Computed values

[GFN1-xTB (tight binding)] HfTi3O8 (space group Cm): V/N = 11.2 Å^3/atom
[GGA-PBEsol] Ru₂AsSe (space group Pmm2): V/N = 16.5 Å^3/atom